DFT results

Crystal  Space group  Case  Method  Remark  Result
CoWP  Pnma  -0.5% uniaxial strain along [010]  r2SCAN meta-GGA  -  DOS near EF (about ±0.4 eV) 0.559 states/eV per atom; strain-induced change in total energy 0.273 meV per atom; applied uniaxial stress (σ > 0 for tension) -1.317 GPa
ordered CdSe0.5Te0.5  R3m, rhombohedral  +2% biaxial strain parallel to (0001)  WC  doubtful: the gap is so narrow that the bands may be crossed or inverted  theoretical lowest direct bandgap 0.137 eV
corundum-type rhodium(III) oxide  -  -0.8% biaxial strain parallel to (0001)  GGA-PBEsol  -  electron band mass 2.58 m_e
CuGaO2  R3m  -  DFT-LDA  -  DOS near EF (about ±0.2 eV) 0.351 states/eV per atom; average vF 1.830 10⁵ m/s
TiIrSi2  P4/mmm  -  GGA-PBE  -  DOS near EF (about ±0.2 eV) 0.524 states/eV per atom; average vF 4.363 10⁵ m/s
BiCoS3  P4mm  -2% uniaxial strain along [001]  DFT-LDA  doubtful  strain-induced change in total energy 1.146 meV per atom
NaMnVF6  P4_2nm, tetragonal  ε_biax = +1% in the (001) plane, all other strains zero  GGA-PBEsol  -  magnetic moment per atom 0.78 μB/atom
CeNO4  Cmcm, orthorhombic  uniaxial strain ε = +3% along [100]  GGA-PBE  -  atomic volume 17.3 Å³/atom